O interstitial in amorphous In-Zn-O (In:Zn = 1:3), mean across sites | HISS + transition-state theory with r2SCAN prefactors (remark: a learned potential made the glass; not checked against measurements; it may sooner change its charge at some sites; a lower hop is often missed) | lg of the lowest-barrier migration-hop rate of the surplus oxide ion in s⁻¹, charge -2, at 100 °C: 3.2 | lg of the lowest-barrier migration-hop rate of the surplus oxide ion in s⁻¹, charge -2, at 250 °C: 6.0 | lg of the lowest-barrier migration-hop rate of the surplus oxide ion in s⁻¹, charge -2, at 400 °C: 7.5
amorphous indium gallium zinc oxide (In:Ga:Zn = 2:2:1 in atomic ratio) with interstitial chlorine, mean across sites | HISS + transition-state theory with r2SCAN prefactors (remark: a learned potential made the glass; not checked against measurements; a lower hop is often missed; one hop doesn't show how mobile it is) | log10 of the lowest-barrier hop rate per second, charge -1, Cl moving to another site, at 100 °C: -7.5 | log10 of the lowest-barrier hop rate per second, charge -1, Cl moving to another site, at 250 °C: -1.8 | log10 of the lowest-barrier hop rate per second, charge -1, Cl moving to another site, at 400 °C: 1.4
substitutional Cl at the O site in amorphous In2O3, mean across sites | HSE06 + transition-state theory with r2SCAN prefactors (remark: a learned potential made the glass; not checked against measurements; a lower hop is often missed; one hop doesn't show how mobile it is) | log10 of the lowest-barrier hop rate per second, charge +1, Cl moving to another site, at 100 °C: -1.4 | log10 of the lowest-barrier hop rate per second, charge +1, Cl moving to another site, at 250 °C: 2.9 | log10 of the lowest-barrier hop rate per second, charge +1, Cl moving to another site, at 400 °C: 5.2
V_O in amorphous In-Hf-O (In:Hf = 5:1 at. ratio), mean across sites | HSE06 + transition-state theory with r2SCAN prefactors (remark: a learned potential made the glass; not checked against measurements; leaves out hops that are too fast for the theory, which lowers the mean) | log10 of the vacancy hop rate (s⁻¹), lowest-barrier hop, charge state +2, 100 °C: 4.7 | log10 of the vacancy hop rate (s⁻¹), lowest-barrier hop, charge state +2, 250 °C: 7.0 | log10 of the vacancy hop rate (s⁻¹), lowest-barrier hop, charge state +2, 400 °C: 8.1
interstitial Cl in amorphous In-Ga-Zn oxide (In:Ga:Zn = 3:1:1), mean over sites | HISS + transition-state theory with r2SCAN prefactors (remark: a learned potential made the glass; not checked against measurements; a lower hop is often missed; one hop doesn't show how mobile it is) | log10 of the lowest-barrier hop rate per second, charge -1, Cl moving to another site, at 100 °C: -0.6 | log10 of the lowest-barrier hop rate per second, charge -1, Cl moving to another site, at 250 °C: 3.2 | log10 of the lowest-barrier hop rate per second, charge -1, Cl moving to another site, at 400 °C: 5.3